First-principles data

Formula & Symmetry & Case & Method & Density of states within about 0.4 eV of the Fermi level [states/eV per atom] & Largest spin moment on one atom [μB] & Energy relative to the ferromagnetic start [meV per Cr atom] \\
\hline
CrTaTe4 & P2/m, No. 10 & spins alternating (100) planes & rev-vdW-DF2 & 0.426 & 2.658 & -22.02 \\